DFT results

Crystal & Space group & expt. & Theory & Result \\
\hline
NaBO2 & R-3c & - & HSE06 & calculated E$_{g}$ 6.07 eV \\
MnCo & P4/mmm & - & revTPSS & average volume per atom 10.6 Å³ per atom \\
fcc palladium & - & shear modulus = 44.1 GPa (polycrystal, 293 K), Young's modulus = 121 GPa (fcc, 293 K, dynamic) & r2SCAN & shear modulus G 58 GPa; E-modulus 157 GPa \\
ScNbSi & #129 & - & r2SCAN & calculated density 4.93 g/cm3; energy above the convex hull of competing phases 0 meV atom⁻¹; energy of cohesion 5.74 eV per atom; electronic DOS g(E$_{F}$) 0.47 per eV per atom \\